Simulation summary

SrC2O2N2 (11-20) [R3c], outermost layer O, subsurface O and Sr by r2SCAN => energy of occupied surface states above the valence band maximum 0.33 eV, scalar surface stress ½ Tr f (positive if tensile) 0.5 N/m
AgCSO3F3 (10-11) [R-3], outermost layer F, subsurface AgO by r²SCAN+rVV10 => energy of occupied surface states above the valence band maximum 0.11 eV, scalar surface stress ½ Tr f (positive if tensile) 0.1 N/m